First-principles data

We ran DFT-PBEsol on LaMnBiO6 (P312, #149) (remark: not the ground state) and found that its electron effective mass is 0.57 m_e. We ran DFT-r2SCAN on CaSn2Te3 (Immm, #71) (remark: doubtful) and found that its electron effective mass is 0.13 m_e. When ordered BeZnS0.5Te1.5 (Pmm2, #25) is calculated with HISS, the electron effective mass is 0.38 m_e. We ran DFT-r2SCAN on Li3AsSe4 (P-43m) and found that its electron effective mass is 0.30 m_e.